DFT results

formula; space group; method; result
AuZnZr2; I4/mmm; LDA; "density of states within about 0.2 eV of the Fermi energy 0.819 states/eV per atom; average band velocity magnitude at E_F 5.136 10⁵ m/s"
Ga2S2Se2Sr; Cccm; r2SCAN+rVV10; volume per atom 25.0 Å³/atom
La2RuZn3; R-3m; r2SCAN; "phonon-limited in-plane resistivity ρ_ab at 300 K 77.37 μΩ cm; c-axis electron-phonon resistivity at 300 K 116.8 μΩ cm; λ_e-ph 1.571; electronic mean free path ℓ at 300 K 1.592 nm"
H2NiTi2; I4/mmm; PET-OMat-S (machine-learned potential); minimum optical phonon frequency ω_min at the Γ point (imaginary modes negative) 166.4 cm-1